Calculated properties

low-density a-InGaZnO4 model with ρ = 4.75 g·cm⁻³, H atom (no metal; nearest O at 2.59 and 3.43 Å; H at 0.747 Å) at an O vacancy with two H 3.0 Å away (charge +1; as H2; the missing O was bonded to 1 Ga and 2 Zn; the metals nearest to the vacant site are Ga at 1.8 Å, Zn at 2.6 Å, Zn at 2.8 Å, In at 3.1 Å and Ga at 3.7 Å) by LAK on r2SCAN geometries (remark: not checked against measurements; a learned potential made the glass; the structure isn't a minimum in HSE06; this form is never the stable one in HSE06) → ¹H isotropic hyperfine parameter a 5.2 MHz, A_min(¹H) (hyperfine principal value of smallest magnitude) 3.8 MHz, principal hyperfine parameter A_ii of ¹H (second largest in magnitude) 4.5 MHz, strongest principal hyperfine coupling to the hydrogen-1 nucleus 7.4 MHz